Computed values

wet-chemical oxidation of the Ge-H bond in Ge(GeH₃)F₂-H (cluster model for Ge) with an aqueous H₂O₂ solution, 3 further explicit waters, etchant at 1 mol/L, multistep oxidation / ωB97M-V/SMD//B3LYP-D4 (remark: this method missed its lab check; probably too high, as this functional overestimates saddles with a long O-O bond) / electronic energy of the second transition state relative to the separated reactants (H-O forms, Ge-H breaks and O-O breaks) 76.4 kJ/mol
a-InGaO (In:Ga = 2:1), In atom (bonded to 6 O and 1 H; to 6 O without the defect; 2.30 Å from the defect) at an O vacancy holding two H (charge 0; as two H on metals; the missing O was bonded to 4 In; nearest metals In at 2.1 Å, In at 2.2 Å, In at 2.6 Å, In at 2.6 Å and In at 3.5 Å) / HSE06 on r²SCAN geometries (remark: such values missed their lab check, which had only other elements; a learned potential made the glass) / quadrupole coupling C_Q of ¹¹⁵In -280 MHz
CH3F adsorbed on amorphous Al2O3 with 7.2 OH per nm², coverage 0.90 per nm², intact / r²SCAN+rVV10 (remark: one small patch, and a learned potential made the glass; the surface is metastable, as it has a lower form) / shortest bond from adsorbate F to surface Al 2.04 Å / largest change in C-F bond length on adsorption 0.052 Å / largest change in C-H bond length on adsorption -0.006 Å
orthorhombic NiSi (space group Pnma), Al-O pair (Al on Si's site and O off-centre on a vacant Ni site), MnP type structure, 96-site supercell, 1.81 Å apart, on lattice sites 2.36 Å apart, sharing no host neighbours, O beside 2 Si / r2SCAN / shortest O-Si distance 1.77 Å / displacement of O off the lattice site 1.17 Å
(10-14) facet of NiCl₂, reaction Ni(PF3)* + 2 Cl* → Ni vacancy + NiCl2(PF3)(g) at a top Ni atom (originally bonded to 5 Cl), 1.44 nm² cell / RPBE//r²SCAN+rVV10 (remark: not checked against measurements; another spin state is close in energy) / desorption energy of the etch product 1.15 eV
amorphous In-Ga-Zn oxide (In:Ga:Zn = 3:1:1), Ga atom (bonded to 4 O at 1.83 to 1.90 Å), defect-free, quenched sample 4 / r²SCAN with semicore states (remark: such values missed their lab check; a learned potential made the glass; the sign means little, as η is near 1) / quadrupole coupling C_Q of ⁷¹Ga -14.3 MHz
reaction Ru(CH2CHCH2)2(cod)* + O* → Ru(CH2CHCH2)(cod)* + CH2CHCH2O* on Ru(0001), cod: 1,5-cyclooctadiene / r²SCAN+rVV10//rev-vdW-DF2 (remark: the same calculation in rev-vdW-DF2 missed its lab check; only an estimate, as no saddle converged) / activation barrier from the separately adsorbed reactants 1.44 eV
carbon dangling bond (three silicon neighbors) with added fluorine near the interface between SiO₂ and the polar faces of 4H-SiC, 0.9 Å into the 4H-SiC from interface 2, the C face, (000-1), of 4H-SiC against SiO2 / r2SCAN (remark: one site in one model; the site was built around H, so may be tight; a lower structure may be missing; not checked against measurements) / binding energy (positive if bound) relative to a free F atom (charge 0 before and after) 3.90 eV / binding energy (positive if bound) relative to a free F atom (Fermi level at the VBM of 4H-SiC) 3.90 eV / binding energy (positive if bound) relative to a free F atom (Fermi level at mid-gap of 4H-SiC) 3.90 eV / binding energy (positive if bound) relative to a free F atom (Fermi level at the CBM of 4H-SiC) 2.74 eV
a-SiC:H with 42 at.% H (modeled as Si₄₀C₄₄H₆₀), reaction Si-Si + H2 → Si-H + H-Si of one molecule with one Si-Si bond, at one 2.28 Å bond picked as typical, with the attacked Si bonded to 2 C and 2 Si, and the leaving Si to 3 C and 1 Si at angles of 103°, 112° and 117° to the bond / r²SCAN+rVV10 (remark: this method missed its lab check on reaction energies; the glass is a bond-switching model) / reaction energy (from the free gas and the empty glass, negative if favourable) 0.92 eV
aqueous-phase rupture of the W–O linkage in WO₂(OH)-OWO₂OH, a cluster mimicking WO₃, by HF₂⁻ in the presence of NH₄⁺, 3 further explicit waters, etchant at 1 mol/L, its parts already together, an alternative to the lowest path found, a path on which the metal first binds the new group / LC-ωPBE-D3(BJ)/SMD//B3LYP-D4 (remark: this method missed its lab check; the metal has fewer neighbors than in many solids, so may react far more easily than its film; the metal may hold too few waters; ωB97M-V's barriers on metals are below measured ones; forms with a further bridge, which can be much lower, were left out) / Gibbs energy barrier at 25 °C (largest rise from the reactants or any minimum reached first) 51.7 kJ/mol
(10-14) facet of MgCl₂, reaction Mg(THF)* + THF(g) → Mg(THF)2* at a top Mg atom (originally bonded to 5 Cl), 1.56 nm² cell / HSE06-D3(BJ)//r²SCAN+rVV10 (remark: not checked against measurements; a state may be metastable) / reaction energy of the ligand's uptake -0.34 eV
gas-phase reaction Ta(NMe2)5 + H2 → TaH(NMe2)4 + HNMe2 / ωB97M(2)//PBE0-D3(BJ) (remark: not checked against measurements) / activation enthalpy at 298 K (one step, from separated reactants) 90.9 kJ/mol
methyl-functionalized amorphous SiO₂ (model of SiOCH) with 2.8 Si-CH₃/nm² and 1.4 OH/nm², reaction [C5H9O2]* + Ru(tmm)(CO)3 → [C5H9O2]Ru(tmm)(CO)2* + CO (Ru(tmm)(CO)3 = tricarbonyl(trimethylenemethane)ruthenium) at a full inhibitor layer of pivalic acid (bound by tBuCOOH + OH* → C5H9O2* + H2O; 0.7 per nm²), 1.45 nm² cell, gas at 10 Pa / transition-state theory on optB88-vdW//r²SCAN+rVV10 (remark: not checked against measurements; an unconfirmed saddle; one patch of a glass that a learned potential made; the slab may have a lower form; with estimated vibrations) / log10 of the net rate per site in s⁻¹, ignoring competing reactions (150 °C) -16.4 / log10 of the net rate per site in s⁻¹, ignoring competing reactions (250 °C) -13.4 / log10 of the net rate per site in s⁻¹, ignoring competing reactions (350 °C) -11.3
Σ9 (114)[1-10] symmetric tilt grain boundary in rock-salt HfN / LDA + Landauer transport (remark: the same calculation in r2SCAN missed its lab check on pure metals' clean boundaries; its magnetic state is unsure) / specific resistance of one spin channel alone (spin up) 4.44 fΩ m² / specific resistance of one spin channel alone (spin down) 4.44 fΩ m²
gas-phase dissociation Ru(acac)(CO)2 → Ru(CO)2 + acac, acac: acetylacetonato / r²SCAN-D4//ωB97X-D3(BJ) (remark: not checked against measurements) / bond dissociation energy at 0 K 4.44 eV
gaseous WO2F2, name: difluorodioxotungsten / r²SCAN-D4//ωB97X-D3(BJ) (remark: not checked against measurements) / vertical ionization energy 11.95 eV / adiabatic ionization energy 11.67 eV / vertical electron affinity 0.44 eV / adiabatic electron affinity 1.55 eV / anion vertical detachment energy 2.59 eV
RuHF₄···BH₂F product complex formed by gas-phase ligand exchange between RuF₅ and BH₃, quartet / ωB97X-D3(BJ) / B-F distance (bond that the reaction forms) 1.34 Å / B-F Mayer bond order (bond that the reaction forms) 1.10
amorphous In-Zn oxide (In:Zn = 1:1), 11 O atoms (those within 4 Å of the defect) at an O vacancy holding one H (charge +1; as H on metal; the missing O was bonded to 4 In; nearest metals In at 2.1 Å, In at 2.2 Å, In at 2.2 Å, In at 2.4 Å and Zn at 3.5 Å) / r2SCAN (remark: not checked against measurements; a learned potential made the glass; without the cell's charged background, about 0.2 eV higher per unit of positive charge) / mean initial-state O 1s binding-energy shift (relative to the same atoms without the defect) 0.11 eV
single oxygen vacancy with an added NH unit near the amorphous HfO₂/amorphous InGaZn₄O₇ heterointerface, 0.6 Å into the amorphous InGaZn4O7 from interface 1 / HISS (remark: one site in one model; a metastable level in HSE06; the passivant doesn't stay bonded at the defect; includes a wider rearrangement of the stack; the same calculation in HSE06 missed its lab check) / transition level above valence band of amorphous InGaZn4O7 (+4/+3) 2.00 eV
gas-phase reaction Ir(allyl)(cod) → Ir(allyl) + cod, cod: 1,5-cyclooctadiene / a collision-limit estimate on CCSD(T)//PBE0-D3(BJ) (remark: not checked against measurements) / log10 of an upper bound on the high-pressure rate constant in s⁻¹ (200 °C) -21.4 / log10 of an upper bound on the high-pressure rate constant in s⁻¹ (300 °C) -14.2 / log10 of an upper bound on the high-pressure rate constant in s⁻¹ (400 °C) -9.2
ZrSi2-type LuGe₂, averaged over orientations, single crystal with fully diffuse surfaces / PBEsol + a Boltzmann size-effect model (remark: not checked against measurements; its bulk resistivity comes from a calculation that missed its lab check) / thin-film resistivity at 295 K (5 nm thick) 34.0 μΩ cm / thin-film resistivity at 295 K (10 nm thick) 27.1 μΩ cm / thin-film resistivity at 295 K (20 nm thick) 23.5 μΩ cm / thin-film resistivity at 295 K (50 nm thick) 21.4 μΩ cm
cubic Mo (space group Im-3m), free-standing 1.1 nm thick (100) film, 7 atomic layers, with 10.1 F atoms/nm² adsorbed in an ordered layer on the top face / r2SCAN (remark: this method missed its lab check on elements' work functions) / work function (mean of the top and bottom faces) 4.66 eV
Si(001)-(2×1):H surface, apart from the reacting sites, reaction SiH2Cl2(g) → SiH2Cl* + Cl* (dissociative adsorption; SiH2Cl goes to the Si atom and Cl to the Ga atom) at the two atoms of one dimer (bare Si and bare Ga), 2.36 nm² cell / RPBE//r²SCAN+rVV10 (remark: not checked against measurements) / adsorption energy before reaction (negative if bound) 0.10 eV / reaction energy (from the separated reactants to the product) -0.47 eV
adsorbed Cp layer on the Al-terminated Al₃Ti(110) surface, 1.4 nm² cell / rev-vdW-DF2 (remark: the surface itself rearranges; a forced packing, past saturation) / work function (6.4 per nm²) 4.10 eV